Simulation summary

AlCaHSi in P3m1, -3% equibiaxial strain in (0001)
functional: revPBE+D3(BJ)
conduction-band effective mass: 0.34 mₑ

lithium cyanamide in I4/mmm
functional: DFT-PBEsol
conduction-band effective mass: 0.74 mₑ

GaN$_3$ScY in P3m1
functional: DFT-PBEsol
conduction-band effective mass: 0.35 mₑ

zinc-blende boron phosphide in F$\bar{4}$3m, -1.5% equibiaxial strain in (111)
functional: PBE+D3(BJ)
conduction-band effective mass: 0.33 mₑ
measured: unstrained BP (zincblende, F-43m): electron mass 0.67 m_e (300 K)

CaMgO$_2$ in R$\bar{3}$m
functional: rSCAN
conduction-band effective mass: 0.73 mₑ

rock-salt sodium iodide, pressure: 1 GPa
functional: DFT-PBEsol
conduction-band effective mass: 0.25 mₑ

calcium magnesium nitride in P$\bar{3}$m1
functional: PBE+D3
conduction-band effective mass: 0.20 mₑ

Sr3Ga3Si2GeH3 in R3
functional: DFT (LDA)
remark: doubtful: the gap is so narrow that the bands may be inverted
conduction-band effective mass: 0.29 mₑ

N$_2$ScY in P3m1, using the YAlN$_2$ cell parameters
functional: DFT-PBEsol
conduction-band effective mass: 0.59 mₑ

ferroelectric lithium niobate, pressure: 16 GPa
functional: AM05
conduction-band effective mass: 1.06 mₑ

MoSeTe in R3m
functional: DFT (LDA)
conduction-band effective mass: 0.50 mₑ

beta-lithium antimonide, under +1.8% shear between [001] and [110]
functional: DFT-PBEsol
remark: doubtful: differences from other cells or methods may come from unequal k-meshes, smearings or other settings
conduction-band effective mass: 0.36 mₑ